Simulation summary

compound & space group & case & functional & remark & result \\
\hline
TiMoS2Se2 & P3m1 & - & LDA & doubtful & DOS within ~0.2 eV of EF 0.226 states/eV per atom \\
CoPt2Al & P3m1 & at 10 GPa & r2SCAN & - & DOS within ~0.2 eV of EF 0.538 states/eV per atom; ⟨vF⟩ 4.858 10⁵ m/s; spin polarization ratio near the Fermi energy -4.56 %; maximum atom-resolved spin moment 1.550 μ_B \\
ordered Ga0.75Al0.25P0.5Sb0.5 & P3m1 & cell parameters taken from Ga3AlP2As2 & PBEsol & - & DOS within ~0.2 eV of EF 0.092 states/eV per atom \\
tetragonal Mo2B & I4/mcm & +1% biaxial strain in the (001) plane & WC & - & DOS within ~0.2 eV of EF 0.746 states/eV per atom \\